Computed values

r2SCAN run on La2Ni3PdAu3 [Cm] finished: volume = 18.0 Å³ per atom
LDA run on Ca4Sn2S3O5 [Pm] (remark: doubtful: it includes the strain energy of another functional's geometry) finished: energy of formation = -2.32 eV per atom
PBEsol+DMFT run on 6H-perovskite Ba3CaRu2O9, Cl dopant on an O site (next to 1 Ru), 1 of 18 replaced (remark: not the ground state) finished: largest lasting moment of a d shell in the paramagnet = 1.643 μB, largest instantaneous moment of a d shell = 2.181 μB
PBEsol run on La5Ag2Sn [I4/mcm], Lu dopant on a La site (12-fold site), 1 of 20 replaced finished: density of states within about 0.4 eV of the Fermi level = 1.284 states/eV per atom
r2SCAN run on Y2Pd5Si2 [P4/mmm], Ge dopant on a Si site, 1 of 8 replaced finished: substitution energy = 0.43 eV
MS1 run on Ti2ZnAl (110) [P4/mmm], 9.9 Å thick layer (remark: doubtful: it includes the strain energy of another functional's geometry) finished: surface energy = 1.85 J/m²
HSE06 run on Nb4N5 (100) [I4/m], 10.2 Å thick layer finished: work function = 2.99 eV
HSE06+BSE run on Al2PAs (100) [Pca21], 3.4 Å thick layer finished: binding energy of the lowest direct exciton = 1.062 eV, energy of the lowest bright exciton = 2.135 eV
r2SCAN run on RuCuAl3 (110) [I4mm], 4.4 Å thick layer finished: surface energy = 1.46 J/m²
TM run on SrMg5In2 (010) [Immm], 4.3 Å thick layer finished: computed band gap = 0.00 eV
PBEsol run on Nb4O5 (001) [P42/nmc], 7.2 Å thick layer finished: computed band gap = 0.00 eV
HSEsol run on MnAuAg (110) [I4mm], 9.4 Å thick layer finished: computed band gap = 0.00 eV